Computed values

When ordered Cd0.5Hg0.5Te in Pmc2_1, orthorhombic (+2.4% uniaxial strain along [100]) is calculated with DFT (r2SCAN), the lattice constant a is 4.754 Å, the lattice constant b is 7.928 Å, the lattice constant c is 7.577 Å, the density is 6.608 g/cm³, the mean distance to the nearest neighbour is 2.841 Å and the shortest distance from Cd to its first shell of neighbours is 2.839 Å.

When ordered InGa0.5Al0.5S3 in P-6m2, hexagonal is calculated with DFT (PBE), the lattice constant a is 4.006 Å, the lattice constant c is 15.47 Å, the density is 4.006 g/cm³, the mean distance to the nearest neighbour is 2.463 Å, the shortest distance from In to its first shell of neighbours is 2.682 Å and the longest distance from In to its first shell of neighbours is 2.689 Å.

When Si3CSn2 in P3m1 (+4.5% biaxial strain in the (0001) plane) is calculated with SCAN (remark: doubtful: the average over energy may be far from the value at the Fermi level itself, and can even change the other way), the density of states within about 0.2 eV of the Fermi level is 0.080 states/eV per atom.

When ordered Cs0.75Rb0.25 in Fm-3m, cubic (+2% biaxial strain in the (111) plane, other dimensions held) is calculated with DFT (r2SCAN), the density of states within about 0.2 eV of the Fermi level is 0.994 states/eV per atom and the mean Fermi velocity is 4.789 10⁵ m/s.

We ran vdW-DF-C09 on PdNiCo2Sn4 in P-3m1, trigonal and found that its density of states within about 0.2 eV of the Fermi level is 0.627 states/eV per atom.

We ran hybrid DFT (HSE06) on Cd3BeS3Se in P3m1, trigonal and found that its calculated band gap is 2.04 eV.

We ran PBE+D3(BJ) on ZrSn4S8Se2 in P3m1, trigonal (+1.5% biaxial strain in the (0001) plane) and found that its energy relative to the unstrained cell is 4.380 meV/atom and its mean in-plane stress, positive in tension is 2.033 GPa.

We ran GFN1-xTB (tight binding) on ordered MoS1.5Se0.5 in Pmm2, orthorhombic (remark: doubtful: it relaxed to a cell whose proportions differ from the given one's by over 8%) and found that its volume is 18.5 Å³ per atom.